{"formula": "S4 Se1 Te1 Zn6", "sg": "#8", "case": "V_S⁰ (site 3 of 4), 36-atom cell, from the pure elements", "xc": "DFT (LDA)", "remark": "doubtful: it includes the strain energy of another functional's geometry", "defect formation energy [eV]": 4.18}
{"formula": "potassium bismuthate", "sg": "#201", "case": "V_K⁰ (3-fold site), 60-atom cell, from the pure elements", "xc": "DFT-HSE06", "remark": "doubtful: it includes the strain energy of another functional's geometry", "defect formation energy [eV]": 5.33}
{"formula": "SrIn6Ga2", "sg": "P4/mmm", "case": "neutral H interstitial, 36-atom cell, from the pure elements", "xc": "PET-OMat-S (machine-learned potential)", "remark": "doubtful: it relaxed to a cell whose proportions differ from the given one's by over 8%", "defect formation energy [eV]": 0.48}
{"formula": "Cu1 Ge1 P1 Se1", "sg": "#160", "case": "Se_Cu⁰, 28-atom cell, from the pure elements", "xc": "PET-OMat-S (machine-learned potential)", "defect formation energy [eV]": 2.17}
{"formula": "Pd4Au3Al", "sg": "I4/mmm", "case": "neutral Au vacancy (next to 4 Au and 8 Pd), 32-atom cell, from the pure elements", "xc": "DFT-HSE06", "remark": "doubtful: it includes the strain energy of another functional's geometry", "defect formation energy [eV]": 1.47}
{"formula": "ZrVSi2O7", "sg": "C2", "case": "neutral Zr interstitial, 33-atom cell, from the pure elements", "xc": "DFT-PBEsol", "defect formation energy [eV]": 2.85}
{"formula": "ordered Ga₀.₇₅Al₀.₂₅P₀.₅As₀.₅", "sg": "#35", "case": "Ga_As⁰, 32-atom cell, from the pure elements", "xc": "PET-OMat-S (machine-learned potential)", "defect formation energy [eV]": 2.29}
{"formula": "C6 Hf7 N2 Ta1", "sg": "#8", "case": "V_C⁰ (site 4 of 6), 48-atom cell, from the pure elements", "xc": "DFT-HSE06", "remark": "doubtful: it includes the strain energy of another functional's geometry", "defect formation energy [eV]": 0.73}
{"formula": "Au1 Cr4 Ga1 S8", "sg": "#216", "case": "V_Cr⁰, 28-atom cell, from the pure elements", "xc": "SevenNet-0 (machine-learned potential)", "remark": "not the ground state", "defect formation energy [eV]": 2.83}
{"formula": "C2 In1 Mg1 Ti4", "sg": "#187", "case": "Ti_In⁰, 32-atom cell, from the pure elements", "xc": "BLYP", "remark": "doubtful: it includes the strain energy of another functional's geometry", "defect formation energy [eV]": 0.71}
{"formula": "K1 Sc1 Se1 Te1", "sg": "#160", "case": "V_K⁰, 28-atom cell, from the pure elements", "xc": "DFT (LDA)", "remark": "doubtful: it includes the strain energy of another functional's geometry", "defect formation energy [eV]": 2.70}
{"formula": "CoSb2O6", "sg": "P-31m", "case": "neutral Co-on-Sb antisite, 27-atom cell, from the pure elements", "xc": "DFT (LDA)", "remark": "not the ground state; doubtful: it includes the strain energy of another functional's geometry", "defect formation energy [eV]": 2.39}
{"formula": "Mg3Y4Ir", "sg": "P4/mmm", "case": "neutral Ir vacancy, 32-atom cell, from the pure elements", "xc": "PET-MAD-S 1.6 (machine-learned potential)", "defect formation energy [eV]": 2.04}
{"formula": "Sb1 Ti3", "sg": "#139", "case": "Oᵢ⁰, 36-atom cell, Ti-rich", "xc": "MACE-MPA-0 (machine-learned potential)", "defect formation energy [eV]": -4.69}
{"formula": "C4 V3 Zr1", "sg": "#166", "case": "Vac_C⁰ (next to 3 V and 3 Zr), 32-atom cell, from the pure elements", "xc": "DFT (LDA)", "remark": "doubtful: it includes the strain energy of another functional's geometry", "defect formation energy [eV]": 0.42}
{"formula": "Au1 Ca1 Pd1", "sg": "#12", "case": "Au_Ca⁰, 36-atom cell, from the pure elements", "xc": "DFT-r2SCAN", "defect formation energy [eV]": 0.88}